| crystal | space group | system | theory | remark | wavenumber of the lowest-lying optical phonon at the Brillouin zone centre (negative if imaginary) [cm⁻¹] |
|---|---|---|---|---|---|
| W2Ge3C5 | I-4m2 | - | PET-MAD-S 1.6 (machine-learned potential) | - | 59.92 |
| PtS₂ | P-3m1 | -0.8% equibiaxial strain in (0001) | r2SCAN+D3(BJ)-ATM | doubtful: it relaxed to a cell whose proportions differ from the given one's by over 8% | 306.2 |